compound  symmetry  case  functional  remark  result
CdS  F-43m  in tension along [111], other stresses relaxed  RPBE  the same calculation in r2SCAN missed its lab check  theoretical tensile strength, taken at the first true-stress peak 6.66 GPa
Cu diffusing along the Σ11 (332)[1-10] STGB of fcc Al  -  -  DFT-PBEsol  the same calculation in r2SCAN missed its lab check; may depend on the cell's width  activation energy in the easiest direction minus the bulk value -0.76 eV; Qgb − Qv + E_seg (minimum over directions, E_seg < 0 for segregation) -1.26 eV
α-Al2O3  R-3c, no. 167  complex of carbon on the aluminum site and calcium on the aluminum site (C_Al–Ca_Al), charge -2  DFT (r2SCAN)  such values missed their lab check  initial-state O 1s core-level binding-energy shift relative to the perfect crystal (single atom 2.9 Å from the defect center, lower value of the 2 inequivalent sites at that distance) -1.89 eV; initial-state O 1s core-level binding energy shift relative to the pristine crystal for an atom 2.9 Å from the defect center (higher value of 2 inequivalent site types at that distance) -0.36 eV; O 1s binding energy shift relative to defect-free bulk in the initial-state approximation (single atom 3.2 Å from the defect centre) -1.06 eV; O 1s binding energy shift relative to defect-free bulk in the initial-state approximation (single atom 3.3 Å from the defect centre) -1.75 eV; O 1s binding energy shift relative to defect-free bulk in the initial-state approximation (single atom 3.7 Å from the defect centre) -1.36 eV; O 1s binding energy shift relative to defect-free bulk in the initial-state approximation (single atom 4.0 Å from the defect centre) -1.27 eV
Si(100)-(2×1) passivated with one Cl per dimer atom (two per dimer)  -  etch step (*O)2(*SiCl)SiCl + Cl(g) → (*O)2SiCl2 + *SiCl• (Cl• breaking the Si-Si dimer bond; O inserted in two of its back bonds), 1.18 nm² cell  transition-state theory on HSE06-D3(BJ)//r2SCAN+rVV10  this method missed its lab check on barriers; a lower path may exist; its electronic state is in doubt; semilocal DFT tends to lower or remove radicals' barriers  log10 k (k in s⁻¹) at 25 °C, starting from the adsorbed state 3.7; log10 k (k in s⁻¹) at 250 °C, starting from the adsorbed state 7.5